formula; symmetry; system; functional; remark; result
Ru2AuAl3; P4/mmm; (110) surface, 8.7 Å film; r2SCAN+SOC; -; theoretical VBM–CBM gap 0.0 eV
IrSbAs; -; thin film exposing the (001) face, thickness ≈ 9 Å, indices referred to the ordered cell, P substituted for the outermost As; DFT-PBEsol; -; density of electronic states g(E) within roughly 0.2 eV on either side of the Fermi level 0.421 states/eV per atom
SbSe11Cl6; Cm; far pair; HSE06+D3(BJ); doubtful: the cells may differ in a second way, such as a distortion that only some of them made, so their differences needn't come from the stated change; "theoretical largest spacing between adjacent energy levels near the Fermi level 0.996 eV; theoretical ε(lowest unoccupied) − ε(highest occupied) 0.996 eV"
tetragonal Co4Fe; I4/m, #87; (1 0 0) face, 9.4 Å thick; DFT-r2SCAN; -; workfunction 4.4 eV
monoclinic Ta3Si5C8; Pm, #6; B at the Si position (B_Si) (site 3 of 5), on 1 of 10 sublattice sites; DFT-HSE06; doubtful: the cell isn't fully relaxed; energy of substitution 1.4 eV
cubic spinel V2MgO4; -; Ca at the vanadium position (Ca_V), dopant: Ca, 25%; DFT-r2SCAN; not the ground state; "electron spin polarization in an energy window around E_F 99.99 %; net μ_spin per cell 5 μB; largest on-site spin moment 1.386 μB"
MgCuSi; P31m; neutral Si vacancy (next to 6 Cu and 3 Mg), 27-atom cell; DFT-r2SCAN; -; density of electronic states g(E) within roughly 0.4 eV on either side of the Fermi level 0.345 states/eV per atom
FePd3; I4/mmm; (100) surface, 3.8 Å film; DFT-r2SCAN; -; magnetization M 1.1 μB/atom
rhombohedral Pd3Mo; R-3m, #166; (11-20) face, 5.5 Å thick; DFT-HSE06; -; theoretical VBM–CBM gap 0.0 eV
orthorhombic ordered Sn0.5GeSi1.5N4; Imm2, #44; neutral N-site vacancy (V_N) (next to 1 Ge and 3 Si), 28-site supercell, all Δμ = 0 relative to the elemental phases; DFT-HSE06; doubtful: it includes the strain energy of another functional's geometry; formation enthalpy 4.5 eV
YScPd4Sn2; R-3m; (11-20) surface, 9.3 Å film; DFT-r2SCAN; -; surface formation energy 1.2 J/m2
HgZnS2; -; (11-20) film, about 8 Å thick (on the ordered crystal's own axes), with Se for the outermost S; PBEsol+D3(BJ); -; VBM depth below vacuum 5.7 eV
tetragonal ZnWNb6; I4/mmm, #139; Cu at the Zn position (Cu_Zn), on 1 of 4 sublattice sites; r2SCAN+SOC; -; density of electronic states g(E) within roughly 0.4 eV on either side of the Fermi level 0.955 states/eV per atom
monoclinic InCoTi2; C2/m, #12; -; HSEsol; -; density of electronic states g(E) within roughly 0.2 eV on either side of the Fermi level 0.575 states/eV per atom
ordered GaSe0.5S0.5; -; ultrathin sheet; DFT (LDA); -; VBM depth below vacuum 5.9 eV
tetragonal ThAsS; P4/nmm, #129; (1 0 1) face, 10.7 Å thick; DFT-PBEsol; doubtful; density of electronic states g(E) within roughly 0.2 eV on either side of the Fermi level 0.294 states/eV per atom
Si2Te; -; neutral Si-site vacancy (V_Si) (next to 4 Si) in a sheet, 24-site supercell, μ_Si at the Si-rich limit; PET-OMAD-S (machine-learned potential); -; formation enthalpy 2.1 eV
monoclinic ordered Sr0.5Ca1.5Si0.25Ge0.75; Pm, #6; -; N12; -; volume 28 Å3/atom
TaOI2; C2/m; sheet, 2 layers; HISS; -; theoretical VBM–CBM gap 2.2 eV
cubic Mn2WSi; Fm-3m, #225; -; BEEF-vdW; -; density of electronic states g(E) within roughly 0.4 eV on either side of the Fermi level 0.480 states/eV per atom
monoclinic Ga2InP3; C2, #5; (1 0 0) face, 11.8 Å thick; DFT-PBEsol; -; theoretical direct band gap 1.159 eV
rhombohedral AgCu2Ti3S8; R-3m, #166; -; PET-MAD-S 1.6 (machine-learned potential); -; "c44 20.37 GPa; largest normal-mode wavenumber at the simulation cell's Brillouin-zone center 366.6 cm⁻¹; excess enthalpy over a mechanical mixture of R-3m Ti3Cu3S8 and R-3m Ti3Ag3S8 3.858 meV/atom; polycrystalline Poisson's ratio ν (Hill average) 0.347; isotropic aggregate V_P 5.567 km s⁻¹; transverse acoustic velocity v_T in polycrystalline form 2.696 km s⁻¹"
cubic potassium trifluoroargentate(II); Pm-3m, #221; -; DFT-PBEsol; -; ΔH_f -1.9 eV/atom
orthorhombic Ga5CrTi6; Immm, #71; (0 0 1) face, 6.0 Å thick; DFT-r2SCAN; doubtful; theoretical VBM–CBM gap 0.0 eV
monoclinic Al8Mo2Nb; C2/m, #12; (1 0 0) face, 4.5 Å thick; r2SCAN+D3(BJ)-ATM+SOC; -; workfunction 4.1 eV
monoclinic Ga2PdLaSi; C2, #5; Ni at the Si position (Ni_Si), on 1 of 5 sublattice sites; DFT-r2SCAN; -; energy of substitution 0.7 eV
fluorite-type Sn2Pt; -; Be at the Pt position (Be_Pt), on 1 of 8 sublattice sites; DFT-HSE06; -; energy of substitution 2.7 eV
triclinic Pb7S2Te5; P-1, #2; Ga at the Pb position (Ga_Pb) (next to 3 S and 3 Te), on 1 of 14 sublattice sites; PET-MAD-S 1.6 (machine-learned potential); -; energy of substitution 0.9 eV
triclinic Ga4In2P3As3; P1, #1; Mg at the In position (Mg_In) (next to 2 As and 2 P), on 1 of 4 sublattice sites; DFT-r2SCAN; -; "unit-cell edge length a 3.923 Å; length of lattice vector b 6.673 Å; c lattice constant 10.73 Å; avg. dopant–NN distance (4 neighbors) 2.515 Å; lattice volume change on a per-atom basis -1.028 %"
tetragonal PtTl2Cl5Br; I4mm, #107; (1 0 0) face, 10.4 Å thick; HISS; -; VBM depth below vacuum 8.1 eV
CaAlGeO4F; C2/c; -; DFT-r2SCAN; -; m_e* 0.44 mₑ
Ba3Zn2Ge4; C2/m; (001) surface, 8.9 Å film; DFT-r2SCAN; -; workfunction 3.3 eV